- 4H-SiC, Zr replacing C, polytype 4H, C k-site, q = +1, 1 unpaired e⁻, Zr relaxed off-site, carrier scattering excluded, N$_{def}$ = 1E20/cm³, directional avg.: HSE06 (partly with r2SCAN force constants) + T-matrix and Boltzmann transport (remark: the same calculation in r2SCAN missed its lab check on dopants that give free carriers; the defect's scattering is probably a little low; leaves out scattering by the defect's spin or reorientation; from a small supercell, whose images affect the defect strongly) lattice thermal conductivity at 300 K with a boundary scattering length of 20 nm 20.1 W m-1 K-1, lattice thermal conductivity at 300 K with a boundary scattering length of 100 nm 35.6 W m-1 K-1, lattice thermal conductivity at 300 K with a boundary scattering length of 1000 nm 57.9 W m-1 K-1
- P2 adsorbed on the Al/Rh termination of RhAl(110): rev-vdW-DF2 (remark: an adsorbate's atoms are at most weakly bonded to each other) net QTAIM charge on the adsorbate -0.76 e, Δφ on adsorption at 1.01 nm² per adsorbate 0.15 eV, top harmonic vibrational frequency of the adsorbed species 318 cm⁻¹
- perovskite cell of 8 CaTiO$_3$ units with 3 of its titanium atoms replaced by zirconium, SQS, no configurational averaging, zero stress, space group: P1, pseudocubic axes: a ≤ b ≤ c: PBEsol (remark: the same calculation in PBEsol on the r2SCAN+rVV10 structure missed its lab check) electronic dielectric constant along a 5.37, ε$_∞$ along b 5.41, c-axis electronic dielectric constant 5.40
- dehydrated a-SiO$_2$ (strained, exposed Si sites, 1.4 free OH nm⁻²), C atom (bonded to 3 H and N; C-N 1.45 Å; one of 3 alike) of intact adsorbed Hf(NEtMe)4, surface coverage 0.69 nm⁻²: r2SCAN+rVV10 (remark: one small patch, and a learned potential made the glass; the surface is metastable, as it has a lower form; at best metastable, as a reacted form is lower) minimum C–H bond length 1.08 angstrom, d$_{max}$(C–H) 1.10 angstrom, vertical distance above the highest heavy atom of the adsorbate-free surface 3.7 angstrom
- hydrogen-terminated silicon (100)-(2×1) with singly capped dimer atoms and 6.8 × 10¹⁴ cm⁻² of bromine in place of hydrogen, recoil ejection of Br from the surface, T = 0 K, cell area A = 1.18 nm², E$_{recoil}$ = 4.862 eV, outward and ⊥ surface, outermost Br bound to 1 surface Si, single trajectory: r2SCAN molecular dynamics outward z-displacement of Br at time 16.17 fs 0.53 angstrom, outward z-displacement of Br at time 34.9 fs 1.06 angstrom, outward z-displacement of Br at time 53.61 fs 1.50 angstrom, outward z-displacement of Br at time 81.43 fs 2.00 angstrom, outward z-displacement of Br at time 121.18 fs 2.53 angstrom
- electron-impact cracking of MoHCl gas to MoCl⁺ + H + 2e⁻: PBE0-D3(BJ)//ωB97X-D3(BJ) (remark: not checked against measurements) thermodynamic threshold energy at 0 K 10.50 eV
- SiH$_2$Cl(ads) → SiHCl(ads) + H(ads) on Si-terminated C54-phase TiSi$_2$(111): harmonic transition-state theory on optB88-vdW//rev-vdW-DF2 (remark: the same calculation in rev-vdW-DF2 missed its lab check on barriers) decadic logarithm of the forward rate coefficient in s⁻¹ at 200 °C 10.2, decadic logarithm of the forward rate coefficient in s⁻¹ at 300 °C 10.6, decadic logarithm of the forward rate coefficient in s⁻¹ at 400 °C 10.9, log10 of the reverse rate coefficient in s⁻¹ per surface site at 300 °C, for unit coverages of the reacting species 9.1
- monoclinic Zr$_7$P$_4$ (C2/m): rev-vdW-DF2 shortest P-Zr interatomic distance 2.582 angstrom, shortest Zr-Zr interatomic distance 3.020 angstrom
- gas-phase reaction SiMe2(NMe2)2 + NH3 → SiMe2(NH2)(NMe2) + HNMe2: transition-state theory on ωB97M-V//PBE0-D3(BJ) (remark: not checked against measurements; the barrier from the reactants' complex may be much higher) decadic logarithm of the rate per molecule (s⁻¹) at T = 200 °C with 100 Pa of the co-reactant -13.7, decadic logarithm of the rate per molecule (s⁻¹) at T = 300 °C with 100 Pa of the co-reactant -10.9, decadic logarithm of the rate per molecule (s⁻¹) at T = 400 °C with 100 Pa of the co-reactant -9.0
- hydrogen interstitial in low-density a-InGaZnO$_4$ with a density of 5.24 g cm⁻³, N = 168 atoms, sample 2, E$_F$ − E$_{CBM}$ = 0, with respect to ½H$_2$: HSE06 (remark: a learned potential made the glass; not checked against measurements; the trap may ionise in a larger cell) defect formation energy at the lowest-energy site (q = -1, OH beside two trapped electrons) 0.07 eV
- gaseous IrMe2, name: dimethyliridium: CCSD(T)//ωB97X-D3(BJ) (remark: not checked against measurements) IP_vert 8.02 eV, adiabatic ionization energy (AIE) 7.94 eV, electron affinity at the fixed neutral geometry 1.11 eV
- gas-phase ion-pair formation e⁻ + Ti(OMe)3 → Ti(OMe)2⁺ + OCH3⁻ + e⁻: r2SCAN-D4//ωB97X-D3(BJ) (remark: not checked against measurements) thermodynamic threshold energy at 0 K 9.50 eV